Calculated properties

HSE06 ΔSCF on r2SCAN+rVV10 geometries gives a surface O atom (bonded to 2 Hf, and to C of the adsorbate; 2.2 Å below the adsorbate-free surface's top heavy atom) beside intact adsorbed CH2 on amorphous HfO2 surface at a coverage of 6.7 OH per nm² (coverage 0.84 per nm²) (remark: its lab check passed, but had no case like this; one small patch, and a learned potential made the glass; at best metastable, as a reacted form is lower; a bond of the surface opens) an O 1s binding energy (referenced to the vacuum level of the adsorbate-free surface, calibrated to one measured line) of 535.49 eV and a XPS chemical shift of O 1s from the substrate component of 1.14 eV.

PBEsol ΔSCF on r2SCAN+rVV10 geometries predicts that a surface O atom (bonded to O and 3 La; 1.4 Å below the adsorbate-free surface's top heavy atom) beside reacted SF6 (split into F4S (on La) and 2 × F (on La)) on hexagonal La2O3 with a bare (0001) surface (coverage 0.83 per nm²) (remark: its lab check passed, but had no case like this; other products may be lower; a little less sure, as it converged slowly) has an O 1s binding energy (referenced to the vacuum level of the adsorbate-free surface, calibrated to one measured line) of 536.38 eV.

PBEsol ΔSCF on r2SCAN+rVV10 geometries predicts that a surface O atom (bonded to Si, and to Sb of the adsorbate; 0.4 Å below the adsorbate-free surface's top heavy atom) beside the adsorbed product of the step O-SbBr2* + H2O → O-SbBr(OH)* + HBr (earlier: SbBr3 binds at O-H and loses Br as HBr) on SiO2(101) (α-cristobalite, single SiOH: 4.9 nm⁻²) (coverage 0.61 per nm²) (remark: its lab check passed, but had no case like this; the product may have lower forms; less sure, as electrons probably drifted into a level that the hole pulls down) has an O 1s binding energy (referenced to the vacuum level of the adsorbate-free surface, calibrated to one measured line) of 537.48 eV and a XPS chemical shift of O 1s from the substrate component of -0.46 eV.

r2SCAN ΔSCF on r2SCAN+rVV10 geometries predicts that an O atom (in C5HF6O2; bonded to C, and to Zn of the surface) of reacted hexafluoroacetylacetone (enol) (split into C5HF6O2 (on Zn) and H (on O)) on hydroxylated wurtzite-phase ZnO(10-10) carrying 3.0 terminal and 3.0 bridging OH with 3.0 co-adsorbed H2O per nm² (coverage 0.75 per nm²) (remark: its lab check passed, but had no case like this; other products may be lower) has an O 1s binding energy (referenced to the vacuum level of the adsorbate-free surface, calibrated to one measured line) of 536.63 eV, a XPS chemical shift of O 1s from the substrate component of 1.68 eV, an O 1s XPS shift due to initial-state effects, measured from the substrate's own peak of 0.86 eV and a relaxation contribution to the O 1s chemical shift with respect to the substrate peak of 0.82 eV.

r2SCAN ΔSCF on r2SCAN+rVV10 geometries gives a surface O atom (bonded to Ga, and to Hf of the adsorbate; 1.1 Å above the adsorbate-free surface's top heavy atom) beside reacted HfCl4 (split into Cl3Hf (on Ga and O) and Cl (on Ga)) on clean β-Ga2O3(010) surface (coverage 0.73 per nm²) (remark: its lab check passed, but had no case like this; the surface is metastable, as it has a lower form; other products may be lower) an O 1s binding energy (referenced to the vacuum level of the adsorbate-free surface, calibrated to one measured line) of 535.62 eV, a XPS chemical shift of O 1s from the substrate component of -0.72 eV, an O 1s XPS shift due to initial-state effects, measured from the substrate's own peak of -0.61 eV and a relaxation contribution to the O 1s chemical shift with respect to the substrate peak of -0.11 eV.

PBEsol ΔSCF on r2SCAN+rVV10 geometries predicts that an O atom (bonded to C, and to Si of the surface; one of 2 alike) of intact adsorbed Mo(CO)6 on clean β-Si3N4(0001) surface (coverage 0.67 per nm²) (remark: its lab check passed, but had no case like this; the surface is metastable, as it has a lower form; at best metastable, as a reacted form is lower) has an O 1s binding energy (referenced to the vacuum level of the adsorbate-free surface, calibrated to one measured line) of 538.12 eV.

HSE06 ΔSCF on r2SCAN+rVV10 geometries gives a surface O atom (bonded to H, and to Ta of the adsorbate; donating an H bond to O; 1.1 Å above the adsorbate-free surface's top heavy atom) beside reacted TaBr5 (turned into Br5HOTa (with OH from the slab, with no bond to the surface)) on hydroxylated α-Al2O3(0001) surface with 15.3 bridging OH groups per nm² (coverage 0.73 per nm²) (remark: its lab check passed, but had no case like this; other products may be lower) an O 1s binding energy (referenced to the vacuum level of the adsorbate-free surface, calibrated to one measured line) of 535.29 eV and a XPS chemical shift of O 1s from the substrate component of 1.13 eV.

r2SCAN ΔSCF on r2SCAN+rVV10 geometries predicts that an O atom (bonded to Ru, and to Si of the surface; one of 2 alike) of intact adsorbed RuO4 on Si0.5Ge0.5(100), with OH on each dimer's Si and H on its Ge, on alternate sides of the row (coverage 0.82 per nm²) (remark: its lab check passed, but had no case like this; one random arrangement of the alloy; at best metastable, as a reacted form is lower; a bond of the surface opens; less sure, as electrons probably drifted into a level that the hole pulls down) has an O 1s binding energy (referenced to the vacuum level of the adsorbate-free surface, calibrated to one measured line) of 534.91 eV.

HSE06 ΔSCF on r2SCAN+rVV10 geometries predicts that an O atom (in C4H10AlO; bonded to C and Al, and to Ge of the surface) of the adsorbed product of the step AlMe2(OiPr) → AlMe(OiPr)* + Me* on Ge(100)-p(2×2) (clean, buckled dimers) (coverage 0.78 per nm²) (remark: its lab check passed, but had no case like this; the product may have lower forms) has an O 1s binding energy (referenced to the vacuum level of the adsorbate-free surface, calibrated to one measured line) of 537.09 eV.

r2SCAN ΔSCF on r2SCAN+rVV10 geometries gives a surface O atom (bonded to 2 Ti, and to Hf of the adsorbate; 1.4 Å below the adsorbate-free surface's top heavy atom) beside intact adsorbed Hf(OMe)4 on hydroxyl-covered anatase TiO2(001) with a terminal OH density of 4.7 × 10¹⁴ cm⁻² (coverage 0.78 per nm²) (remark: its lab check passed, but had no case like this; the real surface's full reconstruction is left out) an O 1s binding energy (referenced to the vacuum level of the adsorbate-free surface, calibrated to one measured line) of 535.49 eV, a XPS chemical shift of O 1s from the substrate component of -0.16 eV, an O 1s XPS shift due to initial-state effects, measured from the substrate's own peak of -0.40 eV and a relaxation contribution to the O 1s chemical shift with respect to the substrate peak of 0.24 eV.

PBEsol ΔSCF on r2SCAN+rVV10 geometries predicts that a surface O atom (bonded to 3 In, and to Ga of the adsorbate; 0.4 Å below the adsorbate-free surface's top heavy atom) beside the adsorbed product of the step O-GaMe2* + H2O → O-GaMe(OH)* + CH4 (earlier: GaMe3 binds at O-H and loses Me as CH4) on hydroxylated bixbyite In2O3(111) substrate with 3.4 × 10¹⁴ bridging OH groups/cm² (coverage 0.56 per nm²) (remark: its lab check passed, but had no case like this; the product may have lower forms) has an O 1s binding energy (referenced to the vacuum level of the adsorbate-free surface, calibrated to one measured line) of 534.55 eV and a XPS chemical shift of O 1s from the substrate component of 0.50 eV.

PBEsol ΔSCF on r2SCAN+rVV10 geometries predicts that a surface O atom (bonded to Ta, and to Al of the adsorbate; 0.2 Å below the adsorbate-free surface's top heavy atom) beside the adsorbed product of the step O-H* + O-AlMeCl* → (O)2AlCl* + CH4 (earlier: AlMe2Cl monomer binds at O-H and loses Me as CH4) on amorphous Ta2O5 with 4.7 OH per nm² (coverage 0.79 per nm²) (remark: its lab check passed, but had no case like this; one small patch, and a learned potential made the glass; the surface is metastable, as it has a lower form; the product may have lower forms) has an O 1s binding energy (referenced to the vacuum level of the adsorbate-free surface, calibrated to one measured line) of 535.10 eV and a XPS chemical shift of O 1s from the substrate component of -0.24 eV.

LAK ΔSCF on r2SCAN geometries gives an O atom (bonded to 2 Si at 1.62 to 1.65 Å with an angle of 127°; 2.8 Å from the defect's centre; 4.3 Å into the amorphous SiO2 from the electrode's outer plane) at N on O's site (1.9 Å into the amorphous SiO2 from the electrode's outer plane) in a stack of TiN(001)/a-SiO2/TiN(001) MIM structure with 1.7 added oxygen atoms per nm² (remark: atoms' shifts narrowly missed their lab check; one small model of the interface; the oxide's binding energies are probably too high) a Fermi-level-referenced O 1s binding energy (calibrated with one measured line) of 532.58 eV.

r2SCAN ΔSCF on r2SCAN+rVV10 geometries predicts that a surface O atom (bonded to Ga and In, and to Zr of the adsorbate; 0.4 Å below the adsorbate-free surface's top heavy atom) beside the adsorbed product of the step O-Zr(C5H5)(NMe2)2* + H2O → O-Zr(C5H5)(NMe2)(OH)* + HNMe2 (earlier: ZrCp(NMe2)3 binds at O-H and loses NMe2 as HNMe2) on amorphous InGaZnO4 surface at a coverage of 6.9 OH per nm² (coverage 0.86 per nm²) (remark: its lab check passed, but had no case like this; one small patch, and a learned potential made the glass; the surface is metastable, as it has a lower form; the product may have lower forms) has an O 1s binding energy (referenced to the vacuum level of the adsorbate-free surface, calibrated to one measured line) of 534.77 eV, a XPS chemical shift of O 1s from the substrate component of 0.23 eV, an O 1s XPS shift due to initial-state effects, measured from the substrate's own peak of 0.03 eV and a relaxation contribution to the O 1s chemical shift with respect to the substrate peak of 0.20 eV.

PBEsol ΔSCF on r2SCAN+rVV10 geometries predicts that a surface O atom (bonded to 3 Zr, and to Zr of the adsorbate; 1.0 Å below the adsorbate-free surface's top heavy atom; one of 2 alike) beside the adsorbed product of the step O-H* + O-Zr(NMe2)3* → (O)2Zr(NMe2)2* + HNMe2 (earlier: Zr(NMe2)4 binds at O-H and loses NMe2 as HNMe2) on hydroxylated monoclinic ZrO2(-111), with 4.5 bridging OH per nm² (coverage 0.75 per nm²) (remark: its lab check passed, but had no case like this; the product may have lower forms) has an O 1s binding energy (referenced to the vacuum level of the adsorbate-free surface, calibrated to one measured line) of 534.44 eV and a XPS chemical shift of O 1s from the substrate component of -0.39 eV.

HSE06 ΔSCF on r2SCAN+rVV10 geometries gives a surface O atom (bonded to H and Sn, and to Ga of the adsorbate; 0.1 Å above the adsorbate-free surface's top heavy atom; one of 2 alike) beside the adsorbed product of the step O-H* + O-GaEt2* → (O)2GaEt* + C2H6 (earlier: GaEt3 binds at O-H and loses Et as C2H6) on rutile SnO2(110) hydroxylated to 4.7 terminal OH and 4.7 bridging OH per nm² (coverage 0.78 per nm²) (remark: its lab check passed, but had no case like this; the product may have lower forms) an O 1s binding energy (referenced to the vacuum level of the adsorbate-free surface, calibrated to one measured line) of 537.38 eV and a XPS chemical shift of O 1s from the substrate component of 1.35 eV.

r2SCAN ΔSCF on r2SCAN+rVV10 geometries gives an O atom (in HO2; bonded to O, and to Ti of the surface) of reacted O3 (split into HO2 (with H from the slab, on Ti) and O (on Ti)) on (111)-oriented TiN with one NH on every N site of the next growth layer (coverage 1.08 per nm²) (remark: its lab check passed, but had no case like this; an idealized termination; other products may be lower) an O 1s BE (vs. EF, one-point calibration to experiment) of 530.98 eV.

RPBE ΔSCF on r2SCAN+rVV10 geometries gives an O atom (bonded to C, and to Ta of the surface; one of 4 alike) of intact adsorbed dicobalt hexacarbonyl tert-butylacetylene on bare cubic TaN(100), distorted (coverage 0.65 per nm²) (remark: its lab check passed, but had no case like this; the thin slab distorts; the surface is metastable, as it has a lower form; a lower magnetic state wasn't used; partly dissociated, with a bond stretched by over 18%; the slab is probably too thin, so it may be 0.4 eV off) an O 1s BE (vs. EF, one-point calibration to experiment) of 531.96 eV.

r2SCAN ΔSCF on r2SCAN+rVV10 geometries predicts that an O atom (in C5H7CuO2; bonded to C and Cu) of the adsorbed product of the step Cu(acac)2 → Cu(acac)* + acac* on W(110) (clean surface) (coverage 0.88 per nm²) (remark: its lab check passed, but had no case like this; the product may have lower forms) has an O 1s BE (vs. EF, one-point calibration to experiment) of 531.27 eV.

r2SCAN ΔSCF on r2SCAN+rVV10 geometries predicts that an O atom (bonded to C; O-C 1.19 Å; one of 2 alike) of intact adsorbed dicobalt hexacarbonyl tert-butylacetylene on clean NiSi(010) (Pnma setting, b the shortest axis) (coverage 0.44 per nm²) (remark: its lab check passed, but had no case like this; the thin slab distorts; the surface is metastable, as it has a lower form; partly dissociated, with a bond stretched by over 18%; a bond of the surface opens) has an O 1s BE (vs. EF, one-point calibration to experiment) of 530.76 eV.